Calculated properties

Task: estimate the r2SCAN+U result for CuFeAlO$_4$ (C222$_1$).
Answer: hole mass (along b) 3.8 m_e, hole mass (along a) 7.7 m_e and hole mass (along c) 11 m_e